First-principles data

1. BaAl2P2 (barium aluminum phosphide) in P21/c, evaluated at temperature T = 600 K: r2SCAN meta-GGA lattice thermal conductivity 1.7 W m-1 K-1, κ_L (isotopically pure) 1.7 W m-1 K-1, κ_L at 100 nm grain size 1.2 W m-1 K-1, lattice component of thermal diffusivity 1.0 mm²/s, C_V/V 1.65 MJ/(m³ K), heat-capacity-weighted relative anharmonic linewidth (% of phonon frequency) 2.9
2. BaCaMgAs2 (barium calcium magnesium arsenide) in Cmc21, evaluated at temperature T = 300 K: r2SCAN+rVV10 phononic part of the thermal conductivity for heat flow along the crystallographic a axis 3.0 W m-1 K-1, κ_ph ∥ b 1.9 W m-1 K-1, κ_L,c 2.1 W m-1 K-1
3. Zn4OS3 in P-43m, at 300 K: r2SCAN meta-GGA lattice thermal conductivity 21 W m-1 K-1, κ_L (isotopically pure) 22 W m-1 K-1, κ_L at 100 nm grain size 7.3 W m-1 K-1, lattice component of thermal diffusivity 10 mm²/s, C_V/V 2.11 MJ/(m³ K), heat-capacity-weighted relative anharmonic linewidth (% of phonon frequency) 2.3
4. perovskite CuO3Se in Pnma, evaluated at temperature T = 600 K: r2SCAN meta-GGA phononic part of the thermal conductivity for heat flow along the crystallographic a axis 2.5 W m-1 K-1, κ_ph ∥ b 3.5 W m-1 K-1, κ_L,c 2.1 W m-1 K-1